DFT results

Formula  Symmetry  Theory  Remark  Hole mass (harmonic mean over directions) [m_e]
SnGe2SiO8  P-4  TASK  doubtful  4.872